Computed values

AsTe in Fm-3m by r2SCAN+rVV10 → interband ε2 (0.5 eV) 73, interband ε2 (0.75 eV) 73, interband ε2 (1 eV) 49, interband ε2 (1.25 eV) 16, interband ε2 (1.5 eV) 8.2, interband ε2 (2 eV) 4.9
hexagonal MgRh6SiAs3 in No. 187 by r2SCAN → interband ε2 (3 eV) 17, interband ε2 (5 eV) 9.6